Crystal	Case	Theory	Remark	Result
aminated monoclinic HfO₂(001) surface carrying 3.8 μ-NH₂ and 3.8 μ-OH groups per nm²	etch step *Hf + *NH2 + HCl(g) + H2O(g) → *Hf-Cl + H2O(g) + NH3(g) (HCl turning NH2 into NH3, with H2O as the proton's relay), 1.06 nm² supercell	ωB97M-V//r2SCAN+rVV10	not checked against measurements; the surface is metastable, as it has a lower form	coadsorption energy of the two molecules before reaction (negative = bound) -1.14 eV; reaction energy from the separated reactants to the separated products -0.18 eV; reaction energy from the separated reactants to the separated products, at the best site found -0.57 eV; reaction energy to the adsorbed products, referenced to the separated reactants, excluding desorption -1.82 eV
reaction Ru(cod)(CO)3* → Ru(CO)3* + cod* on Ru(0001)	cod: 1,5-cyclooctadiene	rev-vdW-DF2	this method puts whole depositions too far uphill; a ligand is bound by another atom than usual	reaction energy with each species adsorbed separately -0.31 eV
β-phase Si₃N₄ (0001) facet with areal densities [Si-H] = 6.0 nm⁻² and [NH] = 6.0 nm⁻²	(dimethylamino)trimethylsilane adsorbed, 10 Pa gas pressure, 1.50 nm² cell	transition-state theory on rev-vdW-DF2//r2SCAN+rVV10	not checked against measurements	log10 of the equilibrium site occupancy (fraction of sites) by the intact molecule at 250 °C, neglecting reactions -9.2
isolated neutral Al–Ni atom pair	classical trajectories on the repulsive branch of the lowest potential curve found, Al impinging on stationary Ni, laboratory impact energy	scalar-relativistic r2SCAN	not checked against measurements	stopping cross section due to elastic nuclear collisions at 146 eV 176 eV Å²; stopping cross section due to elastic nuclear collisions at 438 eV 321 eV Å²; stopping cross section due to elastic nuclear collisions at 1460 eV 519 eV Å²; stopping cross section due to elastic nuclear collisions at 4379 eV 717 eV Å²
GaN (space group P63mc) doped with 2.7×10²¹ cm⁻³ Mg (6.25% of the Ga sublattice)	regularly spaced neutral dopants, constrained to the pristine r2SCAN cell, no SO coupling	HSE06 on r2SCAN geometries	not checked against measurements	hole–dopant scattering potential (rms matrix element × cell volume) for states 0.61 Å⁻¹ apart and 0.17 eV from the band edge 34 eV Å³
β-ZrF4(100) with one added ZrF4 unit	reaction Zr(Me2amd)2* + 2 F* → ZrF2(Me2amd)2(g) (Me2amd = N,N'-dimethylacetamidinate) at the added Zr atom (originally bonded to 6 F), 1.54 nm² cell	rev-vdW-DF2//r2SCAN+rVV10	not checked against measurements	energy to desorb the etch product 2.39 eV
polar Pca2₁ Hf₀.₅Zr₀.₅O₂ containing Gd on 12.5% of cation sites together with compensating O-site vacancies on 3.12% of O sites	at zero stress, single quasirandom Hf₁₄Zr₁₄Gd₄O₆₂ supercell without domain walls, tensor axes: 1 long axis, 3 along P (P = 0 in fluorite)	r²SCAN	not checked against measurements	piezoelectric modulus d33 -0.8 pm/V; piezoelectric modulus d31 1.0 pm/V; piezoelectric modulus d32 -3.1 pm/V; piezoelectric modulus d15 2.9 pm/V; piezoelectric modulus d24 9.5 pm/V; effective piezoelectric coefficient d33,f of a clamped film along c -1.60 pm/V
noncrystalline SiO₂ surface with 4.1 OH per 100 Å²	etch step (*O)SiF3 + PF5(g) → *OPF4 + SiF4(g) (PF5 breaking the last Si-O back bond; once the site has reacted with 2 HF), initial coordination shell of the reacting Si: 3 F at 1.56, 1.57 and 1.57 Å plus 1 O at 1.60 Å, scissile bond 1.60 Å, supercell area 1.45 nm²	RPBE//r2SCAN+rVV10	not checked against measurements; a better way to the gas may need less; one patch of a glass that a learned potential made; one site of one small amorphous model; the surface is metastable, as it has a lower form	energy required to desorb the volatile reaction product -0.58 eV
H-saturated Si(100)-2×1 (two H per dimer, one on each Si)	band of the scissor of CH2 bonded to C and Si (one mode per cell) at the reacting site after the step Si-H* + Si(nPr)(OMe)3 → Si-Si(nPr)(OMe)2* + MeOH, 1.2 nm² surface cell	PBEsol	not checked against measurements; the product may have lower forms	integrated IR absorption intensity per cell, polarised along the surface normal 2.5 km/mol
the gas-phase ligand exchange GeCl4 + AlH3 → GeHCl3 + AlH2Cl	-	r2SCAN-D4//ωB97X-D3(BJ)	not checked against measurements	ΔH_rxn at 298 K -106.6 kJ/mol
O-site F dopant in amorphous InGaZnO (In/Ga/Zn = 2/1/1)	where the host O had bonds of 1.87 Å to Ga and 2.05 and 2.14 Å to In, Fermi level at the bottom of the conduction band, with respect to 1/2 F₂ and 1/2 O₂	HISS	a learned potential made the glass; not checked against measurements; one site in one model	defect formation energy, q = +1 -0.07 eV
gas-phase dissociative ionization e⁻ + HfCp(NMe2)2 → HfCp(NMe2) + NMe2⁺ + 2 e⁻	-	B2GP-PLYP-D3(BJ)//ωB97X-D3(BJ)	not checked against measurements; a ground state's spin is unsure; the ion is taken intact, though it has a lower isomer	thermochemical onset at 0 K 12.89 eV
amorphous indium zinc oxide with an atomic In:Zn ratio of 1:3	O atom (bonded to 2 In and 2 Zn; 3.89 Å from the defect) at interstitial H (charge +1; as a hydroxyl; nearest metals Zn at 2.3 Å, Zn at 2.4 Å, Zn at 2.5 Å, Zn at 2.6 Å and Zn at 2.7 Å)	r²SCAN	not checked against measurements; a learned potential made the glass; without the cell's charged background, about 0.2 eV higher per unit of positive charge; with the core hole its sign may differ	initial-state O 1s core-level binding energy shift relative to the O average in the defect-free film 0.04 eV; O 1s binding energy shift in the initial-state approximation, relative to the same atom without the defect 0.01 eV
NiCp2 adsorbed on bare Cu(111)	molecular adsorption, coverage 1.14 nm⁻²	r2SCAN+rVV10	-	surface deformation energy 0.02 eV; molecular deformation energy on adsorption 0.02 eV; adsorbate-slab interaction energy, excluding deformation energies -1.01 eV; change in nonlocal dispersion energy on adsorption -0.56 eV
amorphous In-Ga-Zn oxide (In:Ga:Zn = 5:1:3)	Ga atom (bonded to 5 O; 2.94 Å from the defect) at interstitial H (charge -1; as a hydroxyl; nearest metals Zn at 2.4 Å, In at 2.6 Å, Zn at 2.6 Å, In at 2.7 Å and Zn at 2.9 Å)	LAK on r2SCAN geometries	such values missed their lab check; a learned potential made the glass; it may ionize in a larger cell; metals trap two of the electrons, and in HSE06 such forms are almost never as stable as charge +1; includes a lasting rearrangement of the glass	⁷¹Ga quadrupole coupling constant (C_Q) -5.8 MHz
addition reaction MoO₂I₂ + H₂ → MoH(O)(OH)I₂ in the gas phase	-	ωB97M-V//ωB97X-D3(BJ)	-	ratio of the Eckart tunneling-corrected to the uncorrected rate constant for the highest TS at 100 °C 19; ratio of the Eckart tunneling-corrected to the uncorrected rate constant for the highest TS at 200 °C 4.2; ratio of the Eckart tunneling-corrected to the uncorrected rate constant for the highest TS at 300 °C 2.5; ratio of the Eckart tunneling-corrected to the uncorrected rate constant for the highest TS at 400 °C 1.9
Cu on Ti's site in amorphous TiSi	mean over sites	r²SCAN	not checked against measurements; a learned potential made the glass; some hops differ from the host atom's; sites were chosen for an easy hop of the host's atom	attractive interaction energy with a neighbouring Ti vacancy (negative if repulsive) -0.10 eV
gas-phase reaction Zn(OH)⁻ → Zn + OH⁻	-	ωB97M-V//ωB97X-D3(BJ)	not checked against measurements	ΔE_diss(0 K) 1.60 eV
amorphous In-Ga-Zn oxide (In:Ga:Zn = 10:1:1)	O atom (bonded to 3 In; 3.54 Å from the defect) at an O vacancy (charge +2; the missing O was bonded to 4 In; nearest metals In at 2.3 Å, In at 2.4 Å, In at 2.4 Å, In at 2.8 Å and In at 3.4 Å)	r²SCAN	not checked against measurements; a learned potential made the glass; without the cell's charged background, about 0.2 eV higher per unit of positive charge; with the core hole its sign may differ	initial-state O 1s core-level binding energy shift relative to the O average in the defect-free film -0.25 eV; O 1s binding energy shift in the initial-state approximation, relative to the same atom without the defect -0.13 eV
rearranged fluorinated m-ZrO₂(-111) with surface F, after HF adsorption to a coverage of 4.5 nm⁻²	1.33 nm² supercell	r2SCAN+rVV10	a rebuilt layer, which a real surface needn't reach	mean Bader charge of added H bonded to 1 O 0.64 e; ⟨d(H–O)⟩ for added H bonded to 1 O 0.966 Å
sinoite (disilicon dinitride oxide)	point defect N_O, lowest-energy configuration for each charge state	DD-r2SCAN	not checked against measurements	Ω_rel at q = 0 3.0 Å³
Ga_Co defect 4.1 Å beneath the Al/Co-terminated (110) surface of CoAl	-	rev-vdW-DF2	this method missed its lab check on pure metals	Ga_Co defect formation energy with chemical potentials from gas-phase GaH₃ minus 3/2 H₂ for Ga and the ferromagnetic elemental solid for Co 0.59 eV
gas-phase reaction [GaH2(OiPr)]2 → 2 GaH2(OiPr)	-	a collision-limit estimate on r2SCAN-D4//PBE0-D3(BJ)	not checked against measurements	upper-bound log10 k(p→∞) at 200 °C, with k in s⁻¹ -1.0; upper-bound log10 k(p→∞) at 300 °C, with k in s⁻¹ 2.8; upper-bound log10 k(p→∞) at 400 °C, with k in s⁻¹ 5.4
non-polar orthorhombic (Pbcn) Hf₀.₅Zr₀.₅O₂ where W fills 12.5% and charge-compensating vacancies fill 6.25% of the cation sites	fully relaxed Zr₁₄Hf₁₂W₄O₆₄ supercell, one special quasi-random structure	r²SCAN	not checked against measurements; the polar phase is strongly distorted	ΔE relative to the polar Pca2_1 phase -11.0 meV per formula unit